When SrPbHf<sub>2</sub>O<sub>6</sub> (strontium lead hafnium oxide) (Pmma, No. 51) (Pmma-ordered, unlike-pair fraction 67%) is calculated with r2SCAN (remark: doubtful: two programs disagree under PBEsol), the electron band mass is 1.01 m₀. When Nb<sub>3</sub>TeBr<sub>7</sub> (P3m1, No. 156) is calculated with rev-vdW-DF2, the m<sub>h</sub>* (harmonic average over directions) is 4.386 m₀. We ran r2SCAN on Nb<sub>3</sub>CoNi<sub>2</sub>Si<sub>3</sub> (niobium cobalt nickel silicide) (P3m1, No. 156) (-1% biaxial strain parallel to (0001)) and found that its strain energy is 2.920 meV per atom and its mean in-plane stress σ<sub>∥</sub> (positive = tensile) is -2.885 GPa. When Hf<sub>2</sub>MnTe<sub>4</sub> (hafnium manganese telluride) (C2/m, No. 12) is calculated with SevenNet-l3i5 (machine-learned potential), the formation energy is -0.6 eV atom⁻¹. When Sn<sub>3</sub>As<sub>4</sub> (tin arsenide) (P-43m, No. 215) (at p = 3 GPa) is calculated with r2SCAN, the cell parameter a is 5.699 Å, the ρ is 5.882 g/cm^3, the average nearest-neighbor distance is 2.620 Å, the minimum distance from Sn to its nearest neighbors is 2.620 Å, the longest Sn–X distance (X = first-shell neighbor) is 2.620 Å and the volume strain ε<sub>V</sub> is -5.974 %. When Ag2ZnSnSTe3 (Cm, No. 8) is calculated with PBE0, the calculated minimum direct energy gap is 1.062 eV. When C<sub>3</sub>S<sub>8</sub> (P-1, No. 2) (at p = 1 GPa) is calculated with r2SCAN+D3(BJ), the calculated bandgap energy is 1.4 eV. We ran PBEsol on RbTaBr6 (R-3m) and found that its formation energy is -1.3 eV atom⁻¹. We ran rVV10 on CAtN (R3m, No. 160) (keeping the CIN lattice) (remark: doubtful) and found that its electron band mass is 0.90 m₀. We ran r2SCAN on CrNb<sub>4</sub> intermetallic (I4/m, No. 87) and found that its calculated bandgap energy is 0.0 eV. When Mg<sub>3</sub>Pt<sub>3</sub>Zn<sub>2</sub> intermetallic (Immm, No. 71) is calculated with TASK, the density of states N(E) averaged over approximately E<sub>F</sub> ± 0.2 eV is 0.219 states/eV per atom. When SiO2 (P21) (+4.5% shear strain between [100] and [010]) is calculated with r2SCAN, the average nearest-neighbor distance is 1.608 Å, the minimum distance from O to its nearest neighbors is 1.602 Å and the longest O–X distance (X = first-shell neighbor) is 1.615 Å. When Cl (Pbca, No. 61) is calculated with B1WC, the calculated bandgap energy is 3.1 eV. We ran HSE06 on TiIr2 (Cmcm) and found that its calculated bandgap energy is 0.0 eV. We ran HSE06 on Sr<sub>2</sub>VS<sub>4</sub> (strontium vanadium sulfide) (I4/mmm, No. 139) and found that its calculated bandgap energy is 0.0 eV. When Ga<sub>5</sub>BN<sub>5</sub>P (Cm, No. 8) is calculated with HSE06, the calculated minimum direct energy gap is 0.832 eV.